First-principles data

formula & space group & case & functional & remark & result \\
\hline
α-cristobalite SiO$_2$(101) slab with single (Q3) silanols at a coverage of 4.9 nm⁻² & - & N atom (in C2H9N2Si; bonded to 2 H and Si; accepting an H bond from O, donating an H bond to O) of the adsorbed product of the step O-SiH(NMe2)2* + NH3 → O-SiH(NH2)(NMe2)* + HNMe2 (earlier: SiH(NMe2)3 binds at O-H and loses NMe2 as HNMe2), θ = 0.61 nm⁻² & HSE06 ΔSCF on r2SCAN+rVV10 geometries & its lab check passed, but had no case like this; the product may have lower forms & BE(N 1s) relative to E$_{vac}$ of the surface prior to adsorption (single-line experimental calibration) 404.83 eV \\
initially clean Ni(111) after adsorption of 14.4 S atoms per nm² & - & lateral cell area of 0.62 nm² & r2SCAN+rVV10 & a rebuilt layer, which a real surface needn't reach; from a provisional projection; its electronic state is in doubt & mean ICOHP per S–Ni bond, added S with 4 Ni neighbours -2.51 eV; average covalent bond order ICOBI between S and Ni for newly added S bonded to 4 Ni 0.39 \\
diffusion of the pair of substitutional S and a vacancy on Al sites along the (211) twin boundary in θ-CuAl2 & - & - & PBEsol & not checked against measurements; a lower path may exist & activation energy for migration along [01$\bar{1}$] 0.69 eV; migration energy barrier for the in-plane direction perpendicular to [01$\bar{1}$] 0.69 eV; lowest activation energy for migration along the boundary minus that in the bulk -0.17 eV; migration barrier in the easiest direction minus the bulk's, plus the segregation energy -0.74 eV \\
LiF (100) & - & ligand transfer F* + SiH2Cl2 → Cl* + SiH2FCl, which hands Cl to a top Li atom (originally bonded to 5 F), lateral cell area of 1.18 nm² & transition-state theory on HSE06-D3(BJ)//r2SCAN+rVV10 & r2SCAN+rVV10 missed its lab check on barriers; a higher saddle may lie on the way; a lower path may exist; the saddle may be that of another motion & log10 of the rate per vacant site in s⁻¹ for barrier crossing from the gas phase, 1 Torr and 150 °C -5.4; log10 of the rate per vacant site in s⁻¹ for barrier crossing from the gas phase, 1 Torr and 250 °C -4.1; log10 of the rate per vacant site in s⁻¹ for barrier crossing from the gas phase, 1 Torr and 350 °C -3.2; log10(k/s⁻¹) from the adsorbed state at 150 °C 0.2; log10(k/s⁻¹) from the adsorbed state at 250 °C 2.5; log10(k/s⁻¹) from the adsorbed state at 350 °C 4.0 \\
reaction Al(N(CH$_3$)$_2$)2(Cp)* → Al(N(CH$_3$)$_2$)(Cp)* + N(CH$_3$)$_2$* on Al-terminated Ni$_2$Al$_3$(10$\bar{1}$1) & - & - & harmonic transition-state theory on RPBE//rev-vdW-DF2 & an adsorbate's ring lies on the surface, and has nearly left its metal & decadic logarithm of the forward rate coefficient in s⁻¹ at 200 °C 5.1; decadic logarithm of the forward rate coefficient in s⁻¹ at 300 °C 6.7; decadic logarithm of the forward rate coefficient in s⁻¹ at 400 °C 7.8 \\
amorphous indium-gallium oxide (1:2 In:Ga) & - & O atom (bonded to 2 In and 2 Ga; 3.14 Å from the defect) at an O vacancy (charge +2; the missing O was bonded to 2 In and 2 Ga; nearest metals Ga at 2.3 Å, In at 2.4 Å, Ga at 2.4 Å, In at 2.4 Å and Ga at 3.3 Å) & LAK on r2SCAN geometries & such values missed their lab check; a learned potential made the glass & C_Q(¹⁷O) -2.45 MHz \\
bilayer of GaSe-type Ga2SSe (S-Ga-Ga-Se from the bottom) on ZrS2 midway between AbC AbbA and AbC BccB stacking & - & sites labeled bottom to top, uppercase for anions and lowercase for cations, strained to the same lattice parameter & LDA & not checked against measurements & energy relative to AbC AbbA stacking 27.62 meV per unit cell; spacing of the atomic planes bounding the van der Waals gap 3.008 Å; electrostatic potential of the top vacuum region relative to the bottom one 305.6 mV \\
4H-SiC & P63mc & Mg on Si's site next to interstitial C, on the quasi-cubic site of Si, net spin 1 μB at charge -1 and 0 μB at charge -2 & DD-r2SCAN & - & offset ΔQ of the potential energy curve minima for charge states -1 and -2 0.86 amu^½ Å; largest atom displacement on changing charge state, -1/-2 0.08 Å \\
wurtzite GaN & P63mc & In on Ga's site next to interstitial Be, charge +2, Cs symmetry, local vibrational mode: the highest of 5, mainly a stretch of N-Be & r²SCAN & - & fraction of the mode's kinetic energy localized on the defect's Be atom 0.65; squared amplitude of the normalised mass-weighted eigenvector on one N atom at a distance of 1.63 Å from the defect Be 0.26; angle between the c axis and the displacement of the defect Be atom 90 deg \\
F-decorated O vacancy near the Al$_2$O$_3$ interface on the In-terminated InAs(001) surface & - & 0.4 Å into the amorphous Al2O3 from interface 1, the upper cation-terminated (001) face of InAs against Al2O3 & r²SCAN & one site in one model; shallow levels aren't counted; includes a wider rearrangement of the stack & lowest-energy charge state over the entire InAs bandgap 1 e \\
dissociation of adsorbed NH$_3$ into adsorbed NH$_2$ and H on CO-precovered Ru(0001) (9.8 CO per nm²) & - & simulation cell of 1.02 nm² in the surface plane & RPBE//rev-vdW-DF2 & any barrier to entering the layer is left out & E$_a$,app (from the gas-phase reactant) 1.03 eV \\
MoOF$_4$* on Zn-precovered Mo(110), 14.3 Zn nm⁻² & - & simulation cell of 1.12 nm² in the surface plane & rev-vdW-DF2 & - & smallest bond length between F of the adsorbate and Zn of the surface 2.22 Å; molybdenum–fluorine bond length in the adsorbate 1.96 Å; molybdenum–oxygen bond length in the adsorbate 1.66 Å \\
Ta2AlC & P63/mmc & Re migration by the vacancy mechanism, on Al's site, paired with a vacancy of Al & optB86b-vdW on r2SCAN geometries & not checked against measurements; activation energies built on it missed their lab check & E$_m$ in the (001) plane 1.34 eV; energy of the highest solute–vacancy exchange transition state above the lowest-energy solute–vacancy pair 1.34 eV \\
gaseous NbF2Cl & - & name: chlorodifluoroniobium & binary-encounter-Bethe (BEB) theory on G0W0 levels//ωB97X-D3(BJ) & not checked against measurements & k$_{iz}$ (Maxwellian, T$_e$ = 2 eV) 3e-16 m³/s; k$_{iz}$ (Maxwellian, T$_e$ = 3 eV) 2.2e-15 m³/s; k$_{iz}$ (Maxwellian, T$_e$ = 5 eV) 1.4e-14 m³/s; k$_{iz}$ (Maxwellian, T$_e$ = 10 eV) 7e-14 m³/s \\
interstitial H atom near the interface of a SiO$_2$ layer on Si(111) & - & d = 3.4 Å from interface 1 into a-SiO$_2$, bonding: 1 O (q = +1), 1 Si (q = -1) & r²SCAN & one site in one model; includes a wider rearrangement of the stack; its rebonding leaves an atom further out short of a bond; the H stays a proton, with its electrons on the stack's own atoms; the same calculation in HSE06 missed its lab check & effective electron correlation energy, U_eff, of the defect in charge state 0 -1.12 eV \\
amorphous InGaZnO4 & - & reaction Zn-O + H2 → Zn-H + H-O of one molecule with one Zn-O bond, at one 1.97 Å bond picked for a low transition state, with the attacked Zn bonded to 4 O, and the leaving O to 2 Zn and 2 In at angles of 84°, 113° and 166° to the bond & r2SCAN+rVV10 & a learned potential made the glass; other bonds change too; reducing the cations instead may be far more favourable & ZPE correction to ΔE$_{rxn}$ (relative to the separated gas molecule and glass) 0.25 eV \\
aqueous-phase scission of the gallium–phosphorus bond in Ga(OH)$_2$(H$_2$O)-PH$_2$ (a molecular model for GaP) by H$_3$PO$_4$ & - & explicit solvation by 6 further H2O, 1 mol dm⁻³ etchant, mechanism in which the metal first coordinates the new ligand & LC-ωPBE-D3(BJ)/SMD//B3LYP-D4 & this method missed its lab check; the metal has fewer neighbors than in many solids, so may react far more easily than its film; the metal may hold too few waters; ωB97M-V's barriers on metals are below measured ones & Gibbs free energy of activation ΔG‡ at 25 °C for the greatest climb from the reactants or any previously reached minimum 51.9 kJ mol⁻¹; common logarithm of the transition-state theory (TST) rate per bond per second in 1 molar etchant at 25 °C 3.7 \\
Si2CN4 & Aea2 & W on C's site & r2SCAN with HSE06 band edges & spin-orbit coupling matters here, and is left out; less sure for a partly filled d or f shell; an unsure finite-size correction; the carriers may be the host's own; a charge may not be stable; the host's gap may be too narrow & triple acceptor level (3−/2−) above E$_v$ 5.12 eV; triple acceptor level (3−/2−) below E$_c$ 0.65 eV \\
a single Ni adatom on W(110), with half a layer of O in threefold hollows (2×1) & - & unreacted with the surface & RPBE & the same calculation in r2SCAN+rVV10 missed its lab check & single-atom adsorption strength relative to the gas-phase atom (higher = more strongly bound) 3.42 eV \\
supported Ni_3 cluster on θ-TaN(0001) terminated by a complete NH layer at the next N positions & - & not reacted with the substrate & PBEsol & the same calculation in r2SCAN+rVV10 missed its lab check; rests on an intact structure that is metastable against reacting with the surface; an idealized termination & ΔE(upright or heaped − flat-lying) 1.57 eV \\
bare α-Al2O3(0001) & - & band of the Si-O stretch of O bonded to three Al and Si (mixed with the symmetric Al-O stretch of O bonded to three Al and Si; one mode per cell) at the reacting site after the step SiMe3Cl → SiMe3* + Cl*, 1.4 nm² cell & PBEsol & not checked against measurements; other bonds also changed, which the equation doesn't show; the product may have lower forms; rough, from few k-points & per-cell infrared absorption intensity summed over x and y in the surface plane 39 km/mol \\
beta-Ga$_2$O$_3$ & - & Fe-on-Ga substitution next to a Cl-on-O substitution, ground-state configuration in each charge state & DD-r2SCAN & the supercell may bias an open shell's anisotropy; not checked against measurements & strain derivative of the formation energy in charge state 0 under tensile biaxial strain in the (001) plane -197 meV/%; ∂E$_{form}$/∂ε for [100] uniaxial loading with free lateral relaxation, tensile strain positive, charge 0 -32 meV/% \\
the reaction Si3H8* → SiH3SiHSiH3* + H* on Si-terminated Mo3Si(110) precovered with 3.0 CO per nm² & - & 1.35 nm² cell & harmonic transition-state theory on optB88-vdW//rev-vdW-DF2 & the same calculation in rev-vdW-DF2 missed its lab check on clean surfaces' barriers; an adsorbate has partly split & log₁₀(k_−1/s⁻¹), reverse step, per site with θ = 1 for each reacting adsorbate, T = 300 °C 7.4 \\
bare tetragonal SrTiO3(001), TiO2-ended & - & ordered monolayer of the thiol C18H38S (R-SH → RS* + H*, R = octadecyl, H* on a surface anion) & rev-vdW-DF2 & this kind of calculation missed its lab check; at one density or more, protons moved, so the layer isn't quite the equation's product & grafting density that minimizes the energy per molecule (candidates 3.3 and 4.95) 4.95 molecules/nm² \\